Simulation summary

r²SCAN predicts that KMnBiCl6 (P312) (spins alternating (0001) planes) has a magnetic moment of 0.0 Bohr magnetons per atom.
r²SCAN gives CdMg3S4 (Pmm2) a median photon energy of the optical transitions of 7.310 eV.
PBEsol predicts that Sc4PdPtAl2 (Pmm2) has a cell volume per atom of 19 Å³ per atom.
r²SCAN gives Si8Ge3C3Sn2 (Pm) a DOS near EF (about ±0.4 eV) of 0.098 states/eV per atom.
SCAN+rVV10 gives GaSbO4 (P2/c) an E_onset (α = 10 μm⁻¹) of 4.323 eV, a R(589 nm) of 12.81 %, an index of refraction at 589 nm of 2.115, an optical extinction coefficient at a wavelength of 589 nm of 0.005, an index of refraction at 193 nm of 2.131 and an optical extinction coefficient at a wavelength of 193 nm of 0.477.
r²SCAN predicts that Ir3Fe3Cu2 (Cmmm) ((001) in-plane biaxial strain of -3.6%, no out-of-plane cell relaxation) has a magnetic moment of 1.3 Bohr magnetons per atom.
PBEsol predicts that MoIrCu4 (F-43m) has a Poisson's ratio (Hill) of 0.322, an aggregate compressional wave velocity VP of 5.461 km s⁻¹, a transverse wave speed cT in a polycrystalline solid of 2.800 km s⁻¹ and a Debye temperature derived from elastic moduli of 405.9 K.
PBEsol predicts that YPd2Zn (R-3m) has an E_form of -0.7 eV/atom.